Computed values

Q: What does LAK on r2SCAN geometries give for an O atom (bonded to 1 Ga and 2 Zn; 3.51 Å from the defect) at an O vacancy holding one H (charge +1; as H on metal; the missing O was bonded to 1 Ga and 2 Zn; nearest metals Ga at 1.8 Å, Zn at 2.1 Å, Zn at 2.8 Å, In at 3.1 Å and Ga at 3.7 Å) in a-InGaZnO4 at a low density of 4.75 g/cm³ (remark: such values missed their lab check; a learned potential made the glass)?
A: The oxygen-17 quadrupolar coupling C_Q is 4.23 MHz.